F$_{6}$HgK$_{2}$Rb (space group P2$_{1}$/c) / r²SCAN / average spin moment per Hg atom including induced moments 1 Bohr magnetons
BaCu$_{3}$O$_{12}$Ti$_{4}$ (space group Im$\bar{3}$) / r²SCAN+U / average spin moment per Cu atom including induced moments 1 Bohr magnetons
AgO$_{4}$Te (space group P2$_{1}$/c) / r²SCAN / average spin moment per Ag atom including induced moments 0.69 Bohr magnetons
AuNi$_{4}$Sc (space group F$\bar{4}$3m) / r²SCAN / average spin moment per Ni atom including induced moments 0.31 Bohr magnetons
ordered Cs$_{0.5}$K$_{0.5}$CoBr$_{4}$ (space group P$\bar{1}$) / r²SCAN+U+rVV10 / average spin moment per Co atom including induced moments 4 Bohr magnetons
C$_{14}$H$_{14}$Mn$_{2}$N$_{2}$O$_{16}$P$_{2}$ (space group P$\bar{1}$) / r²SCAN+rVV10 / average spin moment per Mn atom including induced moments 5 Bohr magnetons
FeSn3(PO4)6 (space group R3) / r²SCAN+U / average spin moment per Fe atom including induced moments 8 Bohr magnetons
ordered BaFe$_{2}$As$_{0.5}$P$_{1.5}$ (space group Amm2) / r²SCAN / average spin moment per Fe atom including induced moments 2.8 Bohr magnetons
Cu$_{6}$NiPt$_{5}$ (space group Immm) / r²SCAN / average spin moment per Ni atom including induced moments 1.09 Bohr magnetons
CoNa6Se4 (space group P6_3mc) / r²SCAN / average spin moment per Co atom including induced moments 3 Bohr magnetons
FeIO$_{6}$Sr (space group P312) / r²SCAN / average spin moment per Fe atom including induced moments 5 Bohr magnetons
CaCoMnP$_{2}$ (space group I$\bar{4}$m2) / r²SCAN / average spin moment per Mn atom including induced moments 2.93 Bohr magnetons / average spin moment per Co atom including induced moments 1.09 Bohr magnetons
AgBr$_{5}$FeLi (space group C2/c) / r²SCAN+U+rVV10 / average spin moment per Fe atom including induced moments 5 Bohr magnetons
SrNi$_{2}$(AsO$_{4}$)$_{2}$·2H$_{2}$O (space group C2/m) / r²SCAN+U / average spin moment per Ni atom including induced moments 2 Bohr magnetons
Ba$_{4}$InIrO$_{8}$ (space group Cmmm) / r²SCAN / average spin moment per Ir atom including induced moments 2 Bohr magnetons
Cr$_{3}$V (space group Fm$\bar{3}$m) / r²SCAN (remark: may be wrong, to judge by measurements) / average spin moment per V atom including induced moments 1.68 Bohr magnetons
vanadium(IV) sulfate (V(SO$_{4}$)$_{2}$) (space group C2/m) / r²SCAN+U+rVV10 / average spin moment per V atom including induced moments 1 Bohr magnetons
Er3BeCrS7 (space group P63) / r²SCAN / average spin moment per Cr atom including induced moments 2.86 Bohr magnetons
BaCu$_{2}$O$_{8}$P$_{2}$ (space group P$\bar{1}$) / r²SCAN+U / average spin moment per Cu atom including induced moments 1 Bohr magnetons
F$_{8}$Hg$_{2}$Rh (space group P$\bar{1}$) / r²SCAN / average spin moment per Rh atom including induced moments 1 Bohr magnetons
pyrochlore Ca$_{2}$O$_{7}$Ru$_{2}$ / r²SCAN / average spin moment per Ru atom including induced moments 2.51 Bohr magnetons
NaAg2TeCl8 (space group P2/m) / r²SCAN / average spin moment per Ag atom including induced moments 0.33 Bohr magnetons
SrCd2MnF8 (space group I-4) / r²SCAN+U / average spin moment per Mn atom including induced moments 5 Bohr magnetons
Ni$_{2}$PdV (space group I4/mmm) / r²SCAN / average spin moment per V atom including induced moments 0.52 Bohr magnetons
FrFe2Cl8 (space group C2/m) / r²SCAN / average spin moment per Fe atom including induced moments 4.47 Bohr magnetons
Al$_{8}$Mn$_{4}$Yb (space group I4/mmm) / r²SCAN (remark: With all its spins parallel, the crystal lies 24 meV per spin above this order in r2SCAN, which is far less than in the model. So its spins don't follow the model, and none of these values can be relied on) / average spin moment per Mn atom including induced moments 2.62 Bohr magnetons
FeO$_{5}$ScSr$_{2}$ (space group Cmc2$_{1}$) / r²SCAN / average spin moment per Fe atom including induced moments 4.84 Bohr magnetons
Nb$_{3}$Sn$_{2}$Ti$_{3}$ (space group R32) / r²SCAN / average spin moment per Ti atom including induced moments 0.59 Bohr magnetons
As$_{2}$Cr$_{3}$V$_{3}$ (space group R32) / r²SCAN / average spin moment per V atom including induced moments 0.42 Bohr magnetons / average spin moment per Cr atom including induced moments 0.74 Bohr magnetons
Bi4FeS7 (space group C2/m) / r²SCAN / average spin moment per Fe atom including induced moments 4 Bohr magnetons
TlGdSe2 (space group R-3m) / r²SCAN+rVV10 / average spin moment per Gd atom including induced moments 7 Bohr magnetons
GdOPZn (space group R$\bar{3}$m) / r²SCAN / average spin moment per Gd atom including induced moments 7 Bohr magnetons